First-principles data

W2Mo2Ru3Rh (space group Pm), uniaxially strained by -3.6% along [100] by PET-OMat-S (machine-learned potential) -> strain-induced change in total energy 14.38 meV/atom, uniaxial tensile stress (negative in compression) -8.294 GPa
TaW2Mo3 (space group Pm), uniaxially strained by +0.75% along [100] by EAM (force field) -> strain-induced change in total energy 0.880 meV/atom, uniaxial tensile stress (negative in compression) 2.330 GPa